First-principles data

amorphous In-Ga-Zn oxide (In:Ga:Zn = 4:2:3), O atom (neighbours Ga at 1.82 Å (which has 4 O), In at 2.06 Å (5 O), In at 2.15 Å (5 O)), defect-free, quenched sample 4 | LAK ΔSCF on r2SCAN geometries (remark: not checked against measurements; a learned potential made the glass) | O 1s core-level binding energy shift relative to the O average in the defect-free film 0.09 eV
a-SiO2/a-InGaZnO4 stack (model 2), O atom (bonded to 2 Si at 1.59 to 1.63 Å with an angle of 132°; 4.6 Å into the amorphous SiO2 from the interface) in a stack | r2SCAN ΔSCF on HSE06 geometries (remark: atoms' shifts narrowly missed their lab check; one small model of the interface; includes this model's interface dipole) | O 1s core-level shift with respect to the mean binding energy in the a-InGaZnO4 interior 2.01 eV
(101)-oriented α-cristobalite SiO2 with a single-silanol surface concentration of 4.9 × 10¹⁴ cm⁻², O atom (in CH3Cl3MoO; bonded to C and Mo) of the adsorbed product of the step O-MoCl4* + MeOH → O-MoCl3(OMe)* + HCl (earlier: MoCl5 binds at O-H and loses Cl as HCl), coverage 0.61 per nm² | PBEsol ΔSCF on r2SCAN+rVV10 geometries (remark: not checked against measurements; the product may have lower forms) | O 1s core-level shift (CLS) with respect to O bonded to H and C in gas-phase MeOH -0.98 eV
amorphous In-Ga-Zn oxide (In:Ga:Zn = 1:4:1), O atom (neighbours Ga at 1.82 Å (which has 3 O), Ga at 1.84 Å (4 O); 2.78 Å from the defect) at an O vacancy (charge 0; the missing O was bonded to 1 In and 2 Ga; nearest metals Ga at 1.6 Å, Ga at 1.7 Å, In at 2.0 Å, Ga at 3.0 Å and Ga at 3.3 Å) | HSE06 ΔSCF on r2SCAN geometries (remark: not checked against measurements; a learned potential made the glass) | O 1s core-level binding energy shift relative to the O average in the defect-free film -0.48 eV
SiO2 on (001) silicon (model 2), O atom (bonded to 2 Si at 1.62 to 1.73 Å with an angle of 126°; 2.3 Å from the defect's centre; 0.4 Å into the Si from the interface) at interstitial H (charge -1; 2.5 Å into the Si from the interface) in a stack | PBEsol ΔSCF on HSE06 geometries (remark: atoms' shifts narrowly missed their lab check; one small model of the interface; includes this model's interface dipole) | O 1s BE shift (reference: mean peak position inside the amorphous SiO2, defect absent) -2.25 eV | O 1s core-level shift in the initial-state approximation, relative to the average for atoms inside the amorphous SiO2 in the absence of the defect -0.76 eV | final-state contribution to the O 1s core-level shift relative to the mean line inside defect-free amorphous SiO2 -1.49 eV
amorphous In-Ga-Zn oxide (In:Ga:Zn = 5:1:3), O atom (of a hydroxyl; neighbours In at 2.18 Å (which has 6 O), Zn at 2.20 Å (6 O), In at 2.25 Å (6 O); H at 0.978 Å; 0.98 Å from the defect) at interstitial H (charge +1; as a hydroxyl; nearest metals In at 2.6 Å, Zn at 2.6 Å, In at 2.6 Å, In at 2.6 Å and In at 2.7 Å) | HSE06 ΔSCF on r2SCAN geometries (remark: a learned potential made the glass; without the cell's charged background, about 0.2 eV higher per unit of positive charge) | O 1s core-level binding energy shift relative to the O average in the defect-free film 1.52 eV
monoclinic HZO (HfZrO4) (Pc, #7), Hf-site Rh, polar orthorhombic phase, Hf and Zr in alternate (001) planes, charge -3, atom: O with 1 Rh at 2.07 Å, 1 Hf at 2.08 Å and 2 Zr at 2.10 to 2.26 Å, 2.1 Å from the defect | PBEsol ΔSCF on r2SCAN geometries (remark: such values missed their lab check) | O 1s BE shift referenced to the same crystallographic site in the pristine host -0.45 eV | ΔEB(O 1s) relative to the perfect-crystal O site average -0.22 eV
amorphous In-Ga-Zn oxide (In:Ga:Zn = 1:3:2), O atom (of a hydroxyl; neighbours Zn at 2.01 Å (which has 4 O), Ga at 2.03 Å (4 O); H at 0.984 Å; 0.98 Å from the defect) at interstitial H (charge -1; as a hydroxyl; nearest metals Zn at 2.6 Å, Ga at 2.6 Å, Ga at 2.7 Å, In at 3.3 Å and In at 3.3 Å) | r2SCAN ΔSCF (remark: a learned potential made the glass; metals trap two of the electrons, and in HSE06 such forms are almost never as stable as charge +1; without the cell's charged background, about 0.2 eV higher per unit of positive charge) | O 1s core-level binding energy shift relative to the O average in the defect-free film 0.94 eV